DFT results

With rev-vdW-DF2//r²SCAN+rVV10, we obtain for the reaction Hf(NMe2)4 → C8H23HfN4* + H* (by C-H scission; Hf(NMe2)4 = tetrakis(dimethylamido)hafnium) at a full inhibitor layer of aniline (bound by aniline → C6H6N* + ½ H2; 4.3 per nm²) on NiAl(110) (clean surface) (0.92 nm² cell) (remark: not checked against measurements; the inhibitors move aside, over an unknown barrier) a reaction energy (from the separated reactants to the adsorbed products) of 0.49 eV.
Calculations on a surface Hf atom (bonded to 6 O; 0.8 Å below the adsorbate-free surface's top heavy atom) beside intact adsorbed pyridine on bare m-HfO2(001) surface (coverage 0.95 per nm²) with HSE06 ΔSCF on r²SCAN+rVV10 geometries (remark: its lab check passed, but had no case like this; the surface is metastable, as it has a lower form; a bond of the surface opens; less sure for a transition metal in a compound) yield a core-level Hf 4f7/2 binding-energy shift (relative to the substrate's own line) of -0.21 eV.
Calculations on CH3CH2I adsorbed on the Pt(111) surface with r²SCAN+rVV10//rev-vdW-DF2 (remark: the same calculation in rev-vdW-DF2 missed its lab check on binding energies) yield a harmonic free energy of adsorption at 10 Pa (200 °C) of -0.26 eV, a harmonic free energy of adsorption at 10 Pa (300 °C) of -0.01 eV and a harmonic free energy of adsorption at 10 Pa (400 °C) of 0.23 eV.
Calculations on a Zn atom (neighbours O at 1.82, 1.93 and 2.02 Å; nearest metal Zn at 2.54 Å; 3.91 Å from the defect) at an O vacancy holding one H (charge 0; as H on metal; the missing O was bonded to 3 In and 1 Ga; nearest metals Ga at 1.9 Å, In at 2.6 Å, In at 2.6 Å, In at 3.2 Å and Ga at 3.2 Å) in low-density amorphous InGaZnO4 (5.53 g/cm³) with r²SCAN (remark: not checked against measurements; a learned potential made the glass; the isotropic part lacks core polarization; this form is never the stable one in HSE06) yield an isotropic ⁶⁷Zn hyperfine coupling of 114 MHz, a principal ⁶⁷Zn hyperfine value (smallest in size) of 100 MHz, a principal ⁶⁷Zn hyperfine value (middle in size) of 104 MHz and a principal ⁶⁷Zn hyperfine value (largest in size) of 138 MHz.
With harmonic transition-state theory on optB88-vdW//rev-vdW-DF2, we obtain for the reaction W(N(CH3)2)* + H* → W* + HN(CH3)2* on Si-terminated tetragonal WSi2(112) (remark: the same calculation in rev-vdW-DF2 missed its lab check on barriers; only an estimate, as no saddle converged) a log10 of the forward rate constant in s⁻¹ (200 °C, per site at unit coverages) of -8.5, a log10 of the forward rate constant in s⁻¹ (300 °C, per site at unit coverages) of -4.8, a log10 of the forward rate constant in s⁻¹ (400 °C, per site at unit coverages) of -2.2 and a log10 of the backward rate constant in s⁻¹ (300 °C, per site at unit coverages) of 7.4.
Calculations on atomic H adsorbed on bare C54-TiSi2(001) (coverage 0.64 per nm²) with RPA@PBEsol//r²SCAN+rVV10 (remark: not checked against measurements; the thin slab distorts; the surface is metastable, as it has a lower form) yield an adsorption energy (negative if bound) of -2.49 eV.
With PBE0-D3(BJ)//ωB97X-D3(BJ), we obtain for the gas-phase DEA channel RhH(PF3) + e⁻ → RhH⁻ + PF3 (remark: not checked against measurements) a thermochemical threshold energy at 0 K of 1.24 eV.
With ωB97X-D3(BJ), we obtain for gaseous WCl4Br (name: bromotetrachlorotungsten) a Hirshfeld charge on the W atom of 0.49 e, a least positive Hirshfeld charge on one Cl atom of -0.17 e, a most positive Hirshfeld charge on one Cl atom of -0.05 e, a Hirshfeld charge on the Br atom of -0.05 e, a Hirshfeld spin population on the W atom of 0.76 and a lowest Hirshfeld spin population on one Cl atom of 0.01.
With HSE06-D3(BJ)//r²SCAN+rVV10, we obtain for the reaction O-H* + SiMe2(NMe2)2 → O-SiMe2(NMe2)* + HNMe2 (first ligand exchange) on amorphous SiO2 surface bearing 4.1 OH groups per nm² (1.45 nm² cell) (remark: r2SCAN+rVV10 missed its lab check on barriers; a higher saddle may lie on the way; one patch of a glass that a learned potential made; other bonds change too; the saddle covers only a later part of the step) a reverse barrier (from the adsorbed products) of 1.06 eV and an overall barrier (largest rise from any state to a later one, desorption included) of 0.80 eV.
Calculations on O_i in a-In-Ga-Zn-O (In:Ga:Zn = 2:1:1) (Fermi level at the conduction band minimum, against ½O2) with r²SCAN (remark: a learned potential made the glass; not checked against measurements, and a related check on crystals missed) yield a standard deviation over sites of the formation energy (charge 0) of 0.18 eV and a standard deviation over sites of the formation energy (charge -2) of 0.39 eV.
With B2GP-PLYP-D3(BJ)//ωB97X-D3(BJ), we obtain for the gas-phase EI fragmentation CFCl2I + e⁻ → [CCl2I]⁺ + F + 2e⁻ (remark: this method's mean absolute error is over its lab check's limit) a thermochemical threshold energy at 0 K of 12.04 eV.
Calculations on the reaction O-H* + TiCl4 → O-TiCl3* + HCl at a full inhibitor layer of acetic acid (bound by AcOH + OH* → C2H3O2* + H2O; 4.1 per nm²), less one molecule per cell, on a-TiO2 with an OH site density of 4.1 sites/nm² (1.46 nm² cell) with rev-vdW-DF2//r²SCAN+rVV10 (remark: not checked against measurements; one patch of a glass that a learned potential made) yield a transition-state energy (relative to the separated reactants) of -0.35 eV, an activation barrier (from the adsorbed state) of 0.31 eV, a shift of the transition-state energy by the inhibitor (inhibited less uninhibited surface, each at its best site) of 0.46 eV, a reaction energy (from the separated reactants to the adsorbed products) of -0.72 eV and a reaction energy (from the separated reactants to the separated products) of -0.45 eV.
Calculations on a random distribution of Cl on the N sublattice of W2N (tungsten nitride) [I41/amd, tetragonal] (3.1 per 100 lattice sites, or 9% of the N sites) with r²SCAN on PBEsol geometries (remark: a cell changed shape, which a film might not allow) yield a rough share of the projected density of states at the Fermi level (on W) of 94 %, a rough share of the projected density of states at the Fermi level (on N) of 5 % and a rough share of the projected density of states at the Fermi level (on Cl) of 0.0 %.
With HISS, we obtain for F in an interstitial position (F_i) in baddeleyite (ZrO2) (net spin 2 μB at charge +1 and 1 μB at charge 0, in a metastable form at charge 0) (remark: the same atoms are lower as another defect) a mass-weighted displacement ΔQ between the charge states (+1/0) of 3.13 amu^½ Å and a largest displacement of an atom between the charge states (+1/0) of 0.43 Å.
Calculations on an O atom (bonded to 3 In; 3.98 Å from the defect) at an O vacancy holding one H (charge -1; as H on metal; the missing O was bonded to 3 In; nearest metals In at 2.1 Å, In at 2.2 Å, In at 2.3 Å, In at 2.6 Å and In at 3.6 Å) in amorphous In-Ga-Zn oxide (In:Ga:Zn = 10:1:1) with r²SCAN (remark: such values missed their lab check; a learned potential made the glass; it may ionize in a larger cell; metals trap two of the electrons, and in HSE06 such forms are almost never as stable as charge +1) yield a quadrupole coupling C_Q of ¹⁷O of 5.04 MHz and a field-gradient asymmetry η of 0.77.
Calculations on a Zn atom (neighbours O at 1.91, 1.96, 1.97 and 2.11 Å; nearest metal Ga at 3.07 Å; 3.98 Å from the defect) at an O vacancy (charge +2; the missing O was bonded to 2 In, 1 Ga and 1 Zn; nearest metals Ga at 2.1 Å, In at 2.3 Å, Zn at 2.5 Å, In at 2.7 Å and Ga at 3.6 Å) in amorphous InGaZnO_x (In/Ga/Zn molar ratio 1/3/2) with LAK ΔSCF on r²SCAN geometries (remark: not checked against measurements; a learned potential made the glass; includes a lasting rearrangement of the glass; without the cell's charged background, about 0.2 eV higher per unit of positive charge) yield a core-level Zn 2p binding-energy shift (relative to its element's mean in the defect-free film) of -0.03 eV.
With r²SCAN+rVV10, we obtain for the reaction N-H* + SiCl4 → N-SiCl3* + HCl on non-crystalline Si3N4 with 4.3 surface NH2 and 4.3 surface NH per square nanometer (1.16 nm² cell) (remark: not checked against measurements; its edge-sharing tetrahedra may be unusually reactive; one patch of a glass that a learned potential made; the slab has a lower form) a reaction energy (from the separated reactants to the separated products) of -0.52 eV.
With LDA on r²SCAN+rVV10 geometries, we obtain for La on the Hf sublattice paired with a missing O atom at the 180° ferroelectric domain wall on (010) in polar orthorhombic (Pca2₁) HfO2 (with the tetragonal pattern kept and the polar layers in register, charge +1, defect at (0, 0, 0) and (0.25, -0.25, 0.25) of the non-polar parent's cell, 3-fold O site, one defect per 53 Å² of wall, wall moving with oxygen staying in its cation tetrahedron) (remark: not checked against measurements) a barrier for the same area of wall without the defect of 0.191 eV.
Calculations on 4H-SiC (P63mc) with As on 2.08% of the Si sites (1.0×10²¹ cm⁻³) (periodic array of neutral dopants, site beside 4 C (quasi-cubic), at the undoped r2SCAN lattice, site symmetry 3m, no spin-orbit coupling) with r²SCAN (remark: the same calculation in HSE06 missed its lab check; another form is close in energy, and other methods may prefer it) yield an optical effective mass (undoped host with as many electrons in rigid bands) of 0.430 m_e and a unscreened plasma energy (undoped host with as many electrons in rigid bands) of 1.80 eV.
Calculations on AlF3 + HN(CH3)2 → Al(N(CH3)2)F2 + HF (protonolysis, gas phase) with ωB97X-D3(BJ) yield a Al-N distance (new bond in the first product) of 1.75 Å, a Al-N Mayer bond order (new bond in the first product) of 1.23, a Hirshfeld charge on the Al in the first product of 0.73 e, a H-F distance (new bond in the second product) of 0.93 Å and a H-F Mayer bond order (new bond in the second product) of 0.97.
Calculations on CH2ICHO adsorbed on the Ru(0001) surface with r²SCAN+rVV10//rev-vdW-DF2 (remark: the same calculation in rev-vdW-DF2 missed its lab check; some starts fell apart, so it may be short-lived) yield an adsorption energy (negative if bound) of -2.48 eV and a formation energy (against H2O(g), CH4(g), HI(g) and H2(g)) of 1.08 eV.
With r²SCAN, we obtain for interstitial F in amorphous In-Ga-Zn oxide (In:Ga:Zn = 4:1:1) (charge -1, as a fluoride ion, with F bonded to In at 2.11 Å, In at 2.18 Å) (remark: a learned potential made the glass) a highest harmonic wavenumber of the defect's atoms, with the host held of 447 cm-1 and a Bader charge of that F of -0.81 e.
With r²SCAN+rVV10, we obtain for anatase TiO2 with 1 Y for Ti and 1 interstitial H in 8 formula units (lowest arrangement found, stress-free, space group P1, the ideal anatase cell's axes a ≤ b) (remark: not checked against measurements) a lattice constant a of 3.770 Å, a lattice constant b of 3.806 Å, a lattice constant c of 10.080 Å, a volume per formula unit of 36.15 Å³ and a largest deviation of a cell angle from 90° of 0.7 degrees.
Calculations on the gas-phase dissociative electron attachment e⁻ + ZnMe(NHtBu) → ZnMe⁻ + NHtBu with B2GP-PLYP-D3(BJ)//ωB97X-D3(BJ) (remark: not checked against measurements) yield a thermochemical threshold energy at 0 K of 2.62 eV.